Relaxed structures from a DFT study of O on P's site at the Ga core of the 30° Shockley partial in GaP (F-43m)

They can include metastable forms and reference structures, such as a clean host or a free molecule. Learned potentials proposed many of the starting structures, and made any amorphous part.

The defect in the perfect supercell (Ga288OP287, net moment 1 μB), relaxed in r2SCAN:
576
Lattice="20.0321 -18.8864 0 20.0321 18.8864 0 0 0 15.4207" pbc="T T T"
P 20.037 -16.524 0
Ga 22.262 -15.738 0
P 15.579 -13.383 0
P 22.257 -13.378 0
Ga 17.804 -12.593 0
Ga 24.482 -12.593 0
P 11.129 -10.237 0
P 17.802 -10.232 0
P 24.476 -10.233 0
Ga 13.353 -9.446 0
Ga 20.027 -9.443 0
Ga 26.7 -9.449 0
P 13.353 -7.084 0
P 20.025 -7.082 0.001
P 26.686 -7.091 0.002
Ga 8.904 -6.298 0
Ga 15.578 -6.294 0
Ga 22.25 -6.296 0.001
Ga 28.902 -6.307 0
P 8.906 -3.936 0
P 15.58 -3.932 0
P 22.251 -3.935 0.002
Ga 4.457 -3.149 0
Ga 11.13 -3.146 0
Ga 17.805 -3.143 0
Ga 24.475 -3.15 0.004
P 4.457 -0.787 0
P 11.131 -0.784 0
P 17.805 -0.781 0
P 24.483 -0.789 0
P 37.85 -0.783 0.001
Ga 0.01 0.003 0.001
Ga 6.682 0.002 0
Ga 13.356 0.006 0
Ga 20.032 0.003 0
P 6.681 2.364 0
P 13.355 2.368 -0.001
P 20.032 2.364 0
P 26.712 2.353 -0.001
Ga 22.259 3.148 0
Ga 28.941 3.132 0
Ga 8.906 3.154 0
Ga 15.579 3.161 -0.001
P 8.906 5.517 -0.001
P 22.258 5.509 0
P 28.939 5.495 0
Ga 17.806 6.304 -0.001
Ga 24.485 6.292 0
Ga 31.162 6.288 0
P 17.804 8.665 -0.001
P 24.485 8.653 0
Ga 20.032 9.446 0
Ga 26.712 9.436 0
P 20.032 11.807 0
P 26.711 11.799 0
Ga 22.26 12.591 0
P 22.264 14.952 0.001
Ga 17.825 15.746 0
P 32.272 -3.939 1.826
Ga 18.921 -15.74 1.927
P 18.919 -13.379 1.927
P 25.597 -13.377 1.927
Ga 14.467 -12.596 1.927
Ga 21.144 -12.591 1.927
P 14.465 -10.234 1.927
P 21.141 -10.23 1.928
P 27.819 -10.229 1.927
Ga 16.69 -9.444 1.928
Ga 23.366 -9.444 1.928
Ga 30.042 -9.437 1.927
P 10.016 -7.087 1.927
P 16.69 -7.082 1.928
P 23.362 -7.083 1.929
P 30.043 -7.079 1.922
Ga 12.241 -6.296 1.927
Ga 18.914 -6.293 1.929
Ga 25.586 -6.298 1.931
Ga 32.272 -6.288 1.923
P 5.569 -3.938 1.929
P 12.243 -3.934 1.927
P 18.916 -3.931 1.929
P 25.602 -3.938 1.923
Ga 27.834 -3.155 1.919
Ga 34.502 -3.152 1.908
Ga 7.794 -3.149 1.928
Ga 14.467 -3.144 1.928
Ga 21.142 -3.146 1.93
P 1.119 -0.787 1.929
P 7.794 -0.787 1.928
P 14.468 -0.782 1.927
P 21.145 -0.785 1.929
P 27.832 -0.799 1.918
P 34.504 -0.791 1.922
Ga 30.076 -0.065 1.889
Ga 3.344 0 1.928
Ga 10.018 0.003 1.927
Ga 16.693 0.008 1.928
Ga 23.372 -0.001 1.928
Ga 36.729 -0.002 1.925
P 30.063 2.313 1.909
P 3.342 2.361 1.928
P 10.018 2.366 1.927
P 16.692 2.371 1.927
P 23.372 2.36 1.928
P 36.728 2.359 1.926
Ga 5.567 3.148 1.928
Ga 25.6 3.141 1.927
Ga 32.278 3.134 1.922
Ga 12.243 3.158 1.926
Ga 18.919 3.154 1.928
P 12.24 5.52 1.925
P 18.918 5.515 1.927
P 25.599 5.503 1.928
P 32.275 5.497 1.926
Ga 7.79 6.297 1.928
Ga 14.459 6.328 1.916
Ga 21.145 6.297 1.928
Ga 27.827 6.284 1.928
P 27.825 8.646 1.928
P 14.45 8.7 1.904
P 21.144 8.658 1.928
Ga 23.372 9.441 1.928
Ga 30.049 9.438 1.927
Ga 16.687 9.457 1.923
P 16.684 11.815 1.919
P 23.372 11.802 1.928
Ga 18.915 12.595 1.925
Ga 25.599 12.586 1.928
P 18.929 14.954 1.932
Ga 21.154 15.739 1.931
P 28.942 -3.94 3.847
P 35.604 -3.931 3.848
Ga 31.169 -3.157 3.808
P 31.172 -0.801 3.845
Ga 28.95 3.115 3.843
P 15.572 5.53 3.847
P 28.943 5.483 3.85
P 20.034 -16.526 3.855
Ga 22.259 -15.739 3.855
P 15.581 -13.38 3.855
P 22.257 -13.378 3.855
Ga 17.806 -12.592 3.855
Ga 24.483 -12.591 3.855
P 11.129 -10.239 3.854
P 17.804 -10.23 3.855
P 24.48 -10.23 3.855
Ga 13.353 -9.446 3.855
Ga 20.029 -9.442 3.855
Ga 26.706 -9.444 3.855
P 13.353 -7.084 3.855
P 20.027 -7.081 3.856
P 26.706 -7.084 3.855
Ga 8.904 -6.299 3.855
Ga 15.578 -6.294 3.855
Ga 22.253 -6.294 3.857
Ga 28.933 -6.3 3.852
P 8.906 -3.937 3.855
P 15.579 -3.932 3.856
P 22.262 -3.933 3.855
Ga 4.457 -3.15 3.857
Ga 24.491 -3.15 3.854
Ga 11.131 -3.147 3.855
Ga 17.804 -3.142 3.857
P 4.456 -0.789 3.856
P 11.131 -0.785 3.855
P 17.805 -0.779 3.856
P 24.491 -0.79 3.853
P 37.84 -0.787 3.854
Ga 0.003 -0.001 3.854
Ga 6.681 0 3.855
Ga 13.355 0.007 3.854
Ga 20.033 0.004 3.856
Ga 26.721 -0.009 3.851
Ga 33.395 -0.006 3.85
P 6.68 2.361 3.855
P 13.354 2.369 3.854
P 20.032 2.365 3.856
P 26.716 2.35 3.852
P 33.391 2.354 3.853
Ga 22.26 3.148 3.856
Ga 35.615 3.145 3.854
Ga 8.904 3.15 3.855
Ga 15.577 3.165 3.851
P 8.903 5.511 3.855
P 22.258 5.508 3.856
Ga 11.127 6.302 3.855
Ga 17.802 6.305 3.853
Ga 24.486 6.29 3.856
Ga 31.163 6.285 3.853
P 11.125 8.662 3.854
P 17.8 8.665 3.852
P 24.485 8.652 3.856
Ga 20.029 9.446 3.854
Ga 26.712 9.433 3.857
Ga 13.349 9.455 3.852
P 13.349 11.814 3.852
P 20.028 11.806 3.853
P 26.712 11.796 3.856
Ga 15.577 12.597 3.852
Ga 22.257 12.59 3.855
P 22.263 14.95 3.858
Ga 17.803 15.739 3.852
Ga 18.921 -15.74 5.782
P 18.919 -13.378 5.782
P 25.596 -13.378 5.783
Ga 14.468 -12.594 5.782
Ga 21.144 -12.591 5.782
P 14.466 -10.233 5.782
P 21.142 -10.23 5.783
P 27.82 -10.229 5.783
Ga 16.691 -9.443 5.783
Ga 23.368 -9.443 5.783
Ga 30.045 -9.441 5.782
P 10.016 -7.088 5.782
P 16.69 -7.081 5.782
P 23.368 -7.082 5.783
P 30.045 -7.081 5.782
Ga 12.241 -6.297 5.783
Ga 18.915 -6.292 5.782
Ga 25.595 -6.297 5.783
Ga 32.269 -6.289 5.782
P 5.571 -3.939 5.782
P 12.242 -3.934 5.782
P 18.92 -3.93 5.782
P 25.606 -3.936 5.782
P 32.268 -3.931 5.782
Ga 27.836 -3.153 5.783
Ga 34.497 -3.15 5.782
Ga 7.795 -3.149 5.783
Ga 14.467 -3.143 5.782
Ga 21.148 -3.145 5.782
P 1.115 -0.788 5.782
P 7.794 -0.788 5.783
P 14.467 -0.781 5.782
P 21.149 -0.784 5.782
P 27.83 -0.795 5.782
P 34.503 -0.79 5.782
Ga 3.341 -0.002 5.782
Ga 10.018 0.002 5.783
Ga 16.691 0.013 5.782
Ga 23.378 -0.003 5.783
Ga 30.058 -0.019 5.782
Ga 36.728 -0.001 5.782
P 30.058 2.342 5.782
P 3.34 2.36 5.782
P 10.017 2.363 5.783
P 16.688 2.377 5.782
P 23.376 2.358 5.782
P 36.727 2.359 5.782
Ga 5.566 3.147 5.782
Ga 25.605 3.139 5.782
Ga 32.28 3.139 5.782
Ga 12.242 3.154 5.782
Ga 18.917 3.155 5.782
P 12.24 5.515 5.782
P 18.915 5.516 5.782
P 25.601 5.5 5.782
P 32.276 5.5 5.782
Ga 7.789 6.296 5.783
Ga 14.464 6.308 5.782
Ga 21.143 6.298 5.782
Ga 27.832 6.272 5.782
P 27.827 8.638 5.782
P 14.461 8.668 5.782
P 21.141 8.658 5.782
Ga 23.37 9.44 5.782
Ga 30.049 9.435 5.782
Ga 16.689 9.45 5.782
P 16.689 11.81 5.782
P 23.37 11.801 5.782
Ga 18.916 12.593 5.782
Ga 25.598 12.586 5.782
P 18.914 14.953 5.782
Ga 21.143 15.738 5.782
P 20.034 -16.526 7.71
Ga 22.259 -15.739 7.71
P 15.581 -13.38 7.71
P 22.257 -13.378 7.71
Ga 17.806 -12.592 7.71
Ga 24.483 -12.591 7.71
P 11.129 -10.239 7.711
P 17.804 -10.23 7.71
P 24.48 -10.23 7.71
Ga 13.353 -9.446 7.71
Ga 20.029 -9.442 7.71
Ga 26.706 -9.444 7.71
P 13.353 -7.084 7.71
P 20.027 -7.081 7.709
P 26.706 -7.084 7.71
Ga 8.904 -6.299 7.71
Ga 15.578 -6.294 7.71
Ga 22.253 -6.294 7.708
Ga 28.933 -6.3 7.713
P 8.906 -3.937 7.71
P 15.58 -3.932 7.71
P 22.261 -3.933 7.71
P 28.942 -3.94 7.718
P 35.604 -3.931 7.716
Ga 4.457 -3.15 7.708
Ga 24.491 -3.15 7.711
Ga 11.131 -3.147 7.71
Ga 17.804 -3.142 7.708
P 4.456 -0.789 7.709
P 11.131 -0.785 7.71
P 17.805 -0.779 7.709
P 24.491 -0.79 7.712
P 31.172 -0.801 7.72
P 37.84 -0.787 7.71
Ga 0.003 -0.001 7.71
Ga 6.681 0 7.71
Ga 13.355 0.007 7.711
Ga 20.033 0.004 7.709
Ga 26.721 -0.009 7.714
Ga 33.396 -0.006 7.714
P 6.68 2.361 7.71
P 13.354 2.369 7.711
P 20.032 2.365 7.709
P 26.716 2.35 7.713
P 33.391 2.355 7.712
Ga 22.26 3.148 7.709
Ga 28.95 3.115 7.722
Ga 35.615 3.145 7.71
Ga 8.904 3.15 7.71
Ga 15.577 3.165 7.714
P 8.903 5.511 7.71
P 15.572 5.53 7.718
P 22.258 5.508 7.709
P 28.943 5.483 7.715
Ga 11.127 6.302 7.71
Ga 17.803 6.305 7.712
Ga 24.486 6.29 7.709
Ga 31.163 6.285 7.712
P 11.125 8.662 7.711
P 17.8 8.665 7.713
P 24.485 8.652 7.709
Ga 20.029 9.446 7.711
Ga 26.712 9.433 7.708
Ga 13.349 9.455 7.713
P 13.349 11.814 7.712
P 20.028 11.806 7.711
P 26.712 11.796 7.709
Ga 15.577 12.596 7.712
Ga 22.257 12.59 7.71
P 22.263 14.95 7.707
Ga 17.802 15.739 7.712
Ga 31.169 -3.157 7.756
Ga 18.921 -15.74 9.638
P 18.919 -13.379 9.638
P 25.597 -13.377 9.638
Ga 14.467 -12.596 9.638
Ga 21.144 -12.591 9.638
P 14.465 -10.234 9.638
P 21.141 -10.23 9.637
P 27.819 -10.229 9.638
Ga 16.69 -9.444 9.637
Ga 23.366 -9.444 9.637
Ga 30.042 -9.437 9.637
P 10.016 -7.087 9.638
P 16.69 -7.082 9.637
P 23.362 -7.083 9.636
P 30.043 -7.079 9.643
Ga 12.241 -6.296 9.638
Ga 18.914 -6.293 9.636
Ga 25.586 -6.298 9.634
Ga 32.273 -6.288 9.641
P 5.569 -3.938 9.636
P 12.243 -3.934 9.638
P 18.916 -3.931 9.636
P 25.602 -3.938 9.642
Ga 27.833 -3.155 9.646
Ga 7.794 -3.149 9.637
Ga 14.468 -3.144 9.637
Ga 21.142 -3.146 9.635
P 1.119 -0.787 9.636
P 7.794 -0.787 9.637
P 14.468 -0.782 9.638
P 21.145 -0.785 9.636
P 27.832 -0.799 9.647
P 34.504 -0.791 9.642
Ga 3.344 0 9.637
Ga 10.018 0.004 9.638
Ga 16.693 0.008 9.637
Ga 23.372 -0.001 9.637
Ga 36.729 -0.001 9.639
P 3.342 2.361 9.637
P 10.018 2.366 9.638
P 16.692 2.371 9.638
P 23.372 2.36 9.637
P 36.728 2.359 9.638
Ga 5.567 3.148 9.637
Ga 25.6 3.141 9.638
Ga 32.278 3.134 9.642
Ga 12.243 3.158 9.639
Ga 18.919 3.153 9.637
P 12.24 5.52 9.64
P 18.918 5.514 9.638
P 25.599 5.503 9.637
P 32.275 5.497 9.639
Ga 7.79 6.297 9.637
Ga 14.459 6.328 9.649
Ga 21.145 6.297 9.637
Ga 27.827 6.284 9.637
P 27.825 8.646 9.637
P 21.144 8.658 9.637
Ga 23.372 9.441 9.637
Ga 30.049 9.438 9.637
Ga 16.687 9.457 9.642
P 16.684 11.815 9.645
P 23.372 11.802 9.637
Ga 18.916 12.595 9.64
Ga 25.599 12.586 9.637
P 18.929 14.954 9.632
Ga 21.153 15.739 9.634
P 32.272 -3.939 9.736
Ga 34.502 -3.152 9.656
Ga 30.076 -0.064 9.676
P 30.063 2.313 9.656
P 14.45 8.699 9.66
P 20.037 -16.524 11.565
Ga 22.262 -15.738 11.565
P 15.579 -13.383 11.565
P 22.257 -13.378 11.565
Ga 17.804 -12.593 11.565
Ga 24.482 -12.593 11.565
P 11.129 -10.237 11.565
P 17.802 -10.231 11.565
P 24.476 -10.233 11.565
Ga 13.353 -9.446 11.565
Ga 20.027 -9.443 11.565
Ga 26.7 -9.449 11.565
P 13.353 -7.084 11.565
P 20.025 -7.082 11.564
P 26.686 -7.091 11.563
Ga 8.904 -6.298 11.565
Ga 15.578 -6.294 11.565
Ga 22.25 -6.296 11.564
Ga 28.902 -6.307 11.565
P 28.925 -3.954 11.586
P 8.906 -3.936 11.565
P 15.58 -3.932 11.565
P 22.251 -3.935 11.563
P 35.633 -3.919 11.572
Ga 4.457 -3.149 11.564
Ga 11.131 -3.146 11.565
Ga 17.805 -3.143 11.565
Ga 24.475 -3.15 11.561
P 31.195 -0.882 11.625
P 4.457 -0.787 11.565
P 11.131 -0.784 11.565
P 17.805 -0.781 11.565
P 24.483 -0.789 11.565
P 37.85 -0.783 11.564
Ga 0.01 0.003 11.564
Ga 6.682 0.002 11.565
Ga 13.356 0.006 11.565
Ga 20.032 0.003 11.565
Ga 26.711 -0.008 11.569
Ga 33.397 -0.018 11.579
P 33.388 2.345 11.568
P 6.681 2.363 11.565
P 13.355 2.368 11.566
P 20.032 2.364 11.565
P 26.712 2.353 11.566
Ga 22.259 3.148 11.565
Ga 28.941 3.132 11.565
Ga 35.614 3.141 11.566
Ga 8.906 3.154 11.566
Ga 15.579 3.161 11.566
P 8.906 5.517 11.566
P 15.577 5.525 11.567
P 22.258 5.509 11.565
P 28.939 5.495 11.565
Ga 11.13 6.31 11.567
Ga 17.806 6.304 11.566
Ga 24.486 6.292 11.565
Ga 31.162 6.288 11.565
P 11.126 8.675 11.568
P 17.804 8.665 11.566
P 24.485 8.653 11.565
Ga 20.032 9.447 11.565
Ga 26.712 9.436 11.565
Ga 13.333 9.514 11.596
P 20.032 11.807 11.565
P 26.711 11.799 11.565
P 13.318 11.904 11.616
Ga 15.574 12.616 11.572
Ga 22.26 12.591 11.565
P 22.264 14.952 11.563
Ga 17.825 15.746 11.564
Ga 31.18 -3.276 11.773
Ga 18.926 -15.733 13.493
P 18.921 -13.374 13.493
P 25.599 -13.375 13.493
Ga 14.467 -12.595 13.493
Ga 21.145 -12.589 13.493
P 14.466 -10.234 13.493
P 21.14 -10.229 13.493
P 27.821 -10.221 13.493
Ga 16.69 -9.444 13.493
Ga 23.364 -9.445 13.493
Ga 30.048 -9.427 13.493
P 10.016 -7.086 13.493
P 16.69 -7.082 13.493
P 23.358 -7.085 13.493
P 30.021 -7.063 13.493
Ga 12.241 -6.296 13.493
Ga 18.914 -6.294 13.493
Ga 25.581 -6.3 13.493
Ga 32.165 -6.069 13.491
O 31.758 -4.118 13.49
P 5.569 -3.937 13.493
P 12.243 -3.934 13.493
P 18.916 -3.932 13.493
P 25.573 -3.94 13.493
Ga 27.792 -3.162 13.493
Ga 7.794 -3.148 13.493
Ga 14.467 -3.144 13.493
Ga 21.142 -3.146 13.493
Ga 34.506 -3.144 13.493
P 1.12 -0.785 13.493
P 7.794 -0.786 13.493
P 14.468 -0.782 13.493
P 21.144 -0.785 13.493
P 27.824 -0.798 13.493
P 34.529 -0.788 13.492
Ga 3.345 0.001 13.493
Ga 10.019 0.004 13.493
Ga 16.693 0.008 13.493
Ga 23.37 -0.001 13.493
Ga 30.055 -0.013 13.492
Ga 36.746 0.006 13.493
P 30.053 2.346 13.493
P 3.343 2.362 13.493
P 10.018 2.366 13.493
P 16.692 2.371 13.493
P 23.371 2.359 13.493
P 36.735 2.367 13.493
Ga 25.599 3.143 13.493
Ga 32.277 3.138 13.493
Ga 5.569 3.15 13.493
Ga 12.243 3.157 13.493
Ga 18.919 3.153 13.493
P 12.242 5.52 13.493
P 18.919 5.514 13.493
P 25.598 5.503 13.493
P 32.275 5.5 13.493
Ga 7.792 6.303 13.493
Ga 14.463 6.318 13.493
Ga 21.146 6.297 13.493
Ga 27.826 6.285 13.493
P 27.824 8.647 13.493
P 14.462 8.685 13.493
P 21.145 8.658 13.493
Ga 23.372 9.442 13.493
Ga 30.049 9.438 13.493
Ga 16.693 9.458 13.493
P 16.691 11.816 13.492
P 23.372 11.803 13.493
Ga 18.92 12.596 13.493
Ga 25.599 12.588 13.493
P 18.93 14.956 13.493
Ga 21.155 15.74 13.493
Ga 31.181 -3.276 15.208
P 28.925 -3.954 15.399
P 35.634 -3.919 15.413
P 31.195 -0.883 15.36
Ga 26.711 -0.007 15.417
Ga 33.397 -0.019 15.405
P 33.388 2.345 15.417
Ga 35.613 3.141 15.419
P 15.577 5.525 15.418
Ga 11.13 6.31 15.419
P 11.126 8.675 15.418
Ga 13.333 9.514 15.389
P 13.317 11.905 15.368
Ga 15.574 12.616 15.413
